[r2SCAN] Ti-Mo-Ru compound Ti2MoRu [Fm-3m, no. 225]: D(E) averaged from about 0.2 eV below to about 0.2 eV above EF = 0.937 states/eV per atom, average Fermi velocity = 4.867 10⁵ m/s, isotropically averaged Drude plasma energy = 7.166 eV, ρ0λ averaged over transport directions = 6.059 10⁻¹⁶ Ω m²
[PBEsol] Ti-Mo-Ru compound TiMoRu6 [P4/mmm, no. 123]: frequency of the lowest Γ-point optical mode (negative values denote imaginary frequencies) = 126.0 cm-1
[r2SCAN] Sc4GaPS2 [P2/m, no. 10]: ρ(300 K) = 27.1 micro-ohm cm
[LDA] LuAuOS [Cmme]: E_f = -2.08 eV/atom
[LDA] Ga2AlBN4 [R3m, no. 160]: volume = 9.6 Å3/atom
[r2SCAN] La-Ag-Ga-In compound LaAgGaIn [F-43m, no. 216]: theoretical density = 7.702 g/cc, avg. NN distance rNN = 3.114 Å, cell length a = 7.192 Å, mean Ga-site bond distance (CN = 8) = 3.114 Å
[M08-HX] In3Al2AsSb4 [R3m, no. 160], at p = 4.5 GPa: calculated minimum direct energy gap = 2.997 eV
[HSE06] sodium lithium telluride NaLi3Te2 [P-4m2, no. 115] (remark: doubtful: it includes the strain energy of another functional's geometry): E_f = -1.11 eV/atom
[PET-OMat-S+D3(BJ) (machine-learned potential)] magnesium vanadium iodide MgVI4 [R-3m, no. 166], +1.2% uniaxial deformation along [11-20]: volume = 32.4 Å3/atom
[r2SCAN] zirconium gold germanide Zr4AuGe [I422, no. 97]: volume = 20.7 Å3/atom
[HSE06] Zr-Ti-Al compound ZrTiAl6 [P4/mmm, no. 123] (remark: doubtful: it includes the strain energy of another functional's geometry): E_f = -0.47 eV/atom
[r2SCAN+rVV10] barium tin vanadium oxide BaSnV2O8 [P-3m1, no. 164]: E_f = -2.63 eV/atom